{"compound": "reactant complex of the gas-phase oxidative addition Ir(acac)(CO) + N2H4 → Ir(acac)(NH2)2(CO)", "system": "singlet; acac: acetylacetonate", "method": "PW6B95-D3(BJ)//ωB97X-D3(BJ)", "remark": "not checked against measurements", "ΔH_298 with respect to the isolated reactants [kJ mol⁻¹]": -201.4}
{"compound": "the reactant complex of the gas-phase reaction MoOCl4 + Si(OH)(OSiH3)3 → Mo(OSi(OSiH3)3)(OH)Cl4", "system": "singlet; second reactant: a molecular model of a lone silanol; surface modeled: silica", "method": "PW6B95-D3(BJ)//ωB97X-D3(BJ)", "remark": "not checked against measurements", "ΔH_298 with respect to the isolated reactants [kJ mol⁻¹]": -74.2}
{"compound": "product adduct in the gas-phase ligand-exchange reaction of MoOCl4 with Zn(C2H5)2 to give MoO(C2H5)Cl3 and Zn(C2H5)Cl", "system": "2S+1 = 1", "method": "PBE0-D3(BJ)//ωB97X-D3(BJ) (ωB97X-V for some structures)", "remark": "not checked against measurements", "ΔH_298 with respect to the isolated reactants [kJ mol⁻¹]": -153.7}
{"compound": "the product complex of the gas-phase ligand exchange Ta((CH3)3CN)(N(CH3)2)3 + Si2H6 → TaH((CH3)3CN)(N(CH3)2)2 + CH3N(CH3)SiH2SiH3", "system": "singlet", "method": "ωB97M-V//ωB97X-D3(BJ)", "remark": "not checked against measurements", "ΔH_298 with respect to the isolated reactants [kJ mol⁻¹]": -7.7}
{"compound": "the reactant complex of the gas-phase oxidative addition Ir(acac)(CO) + CH3CH2I → Ir(C2H5)(acac)I(CO)", "system": "singlet; acac: acetylacetonate", "method": "PW6B95-D3(BJ)//ωB97X-D3(BJ)", "remark": "not checked against measurements", "ΔH_298 with respect to the isolated reactants [kJ mol⁻¹]": -146.5}
{"compound": "pre-reactive complex of MoOCl3 and H2O in their gas-phase addition to form Mo(OH)2Cl3", "system": "calculated as a doublet", "method": "PBE0-D3(BJ)//ωB97X-D3(BJ)", "remark": "not checked against measurements", "ΔH_298 with respect to the isolated reactants [kJ mol⁻¹]": -84.7}
{"compound": "product complex of the gas-phase reaction RuCp2 + SiH(OSiH3)3 → RuHCp + Si(OSiH3)3(cyclo[CHCHCHCHCH])", "system": "singlet; second reactant: a molecular model of a hydride; surface modeled: silica", "method": "ωB97M-V//ωB97X-D3(BJ)", "remark": "not checked against measurements", "ΔH_298 with respect to the isolated reactants [kJ mol⁻¹]": 56.4}
{"compound": "intermediate of the gas-phase ligand exchange Al(CH3)2Cl + AlCl3 → Al(CH3)Cl2 + Al(CH3)Cl2", "system": "spin singlet, original and newly formed bonds coexisting", "method": "PW6B95-D3(BJ)//ωB97X-D3(BJ)", "remark": "not checked against measurements", "ΔH_298 with respect to the isolated reactants [kJ mol⁻¹]": -110.8}